Calculated properties

ωB97M-V//ωB97X-D3(BJ) run on the gas-phase dissociative ionization e⁻ + Y(NH2)3 → Y(NH2)2⁺ + NH2 + 2 e⁻ (remark: not checked against measurements) finished: thermochemical threshold energy at 0 K = 9.66 eV
PBE0-D3(BJ)//ωB97X-D3(BJ) run on gas-phase ion-pair formation e⁻ + AlH2(NEt2) → AlH(NEt2)⁺ + H⁻ + e⁻ (remark: not checked against measurements) finished: thermochemical threshold energy at 0 K = 8.95 eV
ωB97M-V//ωB97X-D3(BJ) run on gas-phase ion-pair formation e⁻ + TaCl4(NEtMe) → TaCl4⁻ + NEtMe⁺ (rearranged) + e⁻ (remark: not checked against measurements; a ground state's spin is unsure) finished: thermochemical threshold energy at 0 K = 6.43 eV
r2SCAN-D4//ωB97X-D3(BJ) run on gas-phase dissociative ionization e⁻ + MoMeF2 → MoMeF + F⁺ + 2 e⁻ (remark: not checked against measurements) finished: thermochemical threshold energy at 0 K = 22.97 eV
r2SCAN-D4//ωB97X-D3(BJ) run on the gas-phase dissociative ionization e⁻ + OsO → Os + O⁺ + 2 e⁻ (remark: not checked against measurements; a ground state's spin is unsure; lacks the spin-orbit correction) finished: thermochemical threshold energy at 0 K = 19.28 eV
B2GP-PLYP-D3(BJ)//ωB97X-D3(BJ) run on gas-phase DEA reaction AsCl2 + e⁻ → AsCl + Cl⁻ (remark: not checked against measurements) finished: thermochemical threshold energy at 0 K = -0.41 eV
ωB97M-V//ωB97X-D3(BJ) run on gas-phase dissociative ionization e⁻ + Hf(tBu)Cl3 → HfCl3⁺ + tBu + 2 e⁻ (remark: not checked against measurements) finished: thermochemical threshold energy at 0 K = 10.77 eV
CCSD(T)//ωB97X-D3(BJ) run on the gas-phase dissociative electron attachment e⁻ + SFBr → SBr⁻ + F (remark: not checked against measurements) finished: thermochemical threshold energy at 0 K = 0.86 eV
B2GP-PLYP-D3(BJ)//ωB97X-D3(BJ) run on gas-phase dissociative electron attachment e⁻ + Ga(CH2tBu)Cl2 → Ga(CH2tBu)Cl + Cl⁻ (remark: not checked against measurements) finished: thermochemical threshold energy at 0 K = 0.83 eV
PBE0-D3(BJ)//ωB97X-D3(BJ) run on EI fragmentation Rh(CO)3 + e⁻ → [CO]⁺ + Rh(CO)2 + 2e⁻ (gas phase) (remark: not checked against measurements) finished: thermochemical threshold energy at 0 K = 15.43 eV
r2SCAN-D4//ωB97X-D3(BJ) run on gas-phase dissociative ionization e⁻ + Ga(C5Me5)Me → GaMe⁺ + C5Me5 + 2 e⁻ (remark: not checked against measurements) finished: thermochemical threshold energy at 0 K = 8.87 eV
r2SCAN-D4//ωB97X-D3(BJ) run on EI fragmentation Ru(CO)3(NH3) + e⁻ → [NH3]⁺ + Ru(CO)3 + 2e⁻ (gas phase) (remark: not checked against measurements) finished: thermochemical threshold energy at 0 K = 11.43 eV
B2GP-PLYP-D3(BJ)//ωB97X-D3(BJ) run on the gas-phase dissociative ionization e⁻ + MgCl(OH) → MgCl⁺ + OH + 2 e⁻ (remark: not checked against measurements) finished: thermochemical threshold energy at 0 K = 12.34 eV
r2SCAN-D4//ωB97X-D3(BJ) run on gas-phase dissociative ionization e⁻ + ZrCpCl3 → ZrCpCl2⁺ + Cl + 2 e⁻ (remark: not checked against measurements) finished: thermochemical threshold energy at 0 K = 11.64 eV
CCSD(T)//ωB97X-D3(BJ) run on Cl-loss channel forming VCl2I⁻ in DEA to gaseous VCl3I (remark: not checked against measurements; a large triples correction) finished: thermochemical threshold energy at 0 K = 0.26 eV
ωB97M-V//ωB97X-D3(BJ) run on the gas-phase dissociative ionization e⁻ + SiH3(SMe) → SiH3 + SMe⁺ + 2 e⁻ (remark: not checked against measurements) finished: thermochemical threshold energy at 0 K = 12.80 eV